Simulation summary

rev-vdW-DF2 predicts that PF3-precovered Mo(110) (3.6 PF3 per nm²) with adsorbed HCHO (A = 1.12 nm²) has a shortest C-Mo distance (adsorbate C, surface Mo) of 2.30 Å, a shortest H-Mo distance (adsorbate H, surface Mo) of 2.09 Å, a shortest O-Mo distance (adsorbate O, surface Mo) of 2.07 Å, a longest C–H bond in the adsorbed species of 1.15 Å and an adsorbate C–O bond length of 1.44 Å.